DFT results

Task: estimate the r2SCAN result for triclinic Mg$_{2}$Ti$_{3}$Pd$_{17}$Au$_{6}$ [P-1, no. 2].
Answer: total magnetic moment per atom 0.00 Bohr magnetons per atom

Q: What does r²SCAN+U give for Cu3HfTa3O11 [R-3c]?
A: The total magnetic moment per atom is 0.00 Bohr magnetons per atom.

Q: What does r2SCAN give for pyrochlore gadolinium digermanate?
A: The total magnetic moment per atom is 0.00 Bohr magnetons per atom.

Q: What does r²SCANh give for Zn16Sn16O47S [P1]?
A: The total magnetic moment per atom is 0.00 Bohr magnetons per atom.